Compound  Case  Method  Remark  NQCC C_Q for ¹⁷O [MHz]
a-InZnO (In:Zn = 1:2)  O atom (bonded to 4 Zn; 2.94 Å from the defect) at an O vacancy (charge 0; the missing O was bonded to 2 In and 2 Zn; nearest metals In at 1.7 Å, Zn at 2.1 Å, Zn at 2.4 Å, In at 2.6 Å and Zn at 3.2 Å)  HSE06 on r2SCAN geometries  such values missed their lab check; a learned potential made the glass; it may ionize in a larger cell  2.37